oxygen vacancy near the a-Al2O3/a-SiO2 interface, 5.2 Å into the amorphous Al2O3 from interface 1, total charge 0, reaction: among the atoms of the O vacancy + H2, a step that breaks Al-O, Al-H, Al-H, Al-O, Al-H and Al-O and forms Al-O, Al-O, Al-O and Al-H | RPBE (remark: one path at one site in one model; not checked against measurements) | energy of the initial state relative to the neutral site alone and H2 in the gas: -1.02 eV
oxygen vacancy near the a-Y2O3/a-SiO2 interface, 1.3 Å into the amorphous Y2O3 from interface 1, total charge 0, reaction: among the atoms of the O vacancy + H2, a step that breaks Y-O, Y-H, Y-O and Y-H and forms Y-H, Y-O, Y-H and Y-H | r2SCAN+rVV10 (remark: one path at one site in one model; an end point may not be fully relaxed; not checked against measurements) | energy of the initial state relative to the neutral site alone and H2 in the gas: -1.99 eV
an O vacancy near the interface of HfSiO4 on Si(001), 7.1 Å into the amorphous HfSiO4 from interface 1, the upper (001) face of Si against HfSiO4, total charge 0, reaction: the O vacancy + H2 → 2 H on its cations | r2SCAN (remark: one path at one site in one model; not checked against measurements) | energy of the initial state relative to the neutral site alone and H2 in the gas: -0.23 eV | energy of the transition state relative to the neutral site alone and H2 in the gas: 0.41 eV | energy of the final state relative to the neutral site alone and H2 in the gas: -0.73 eV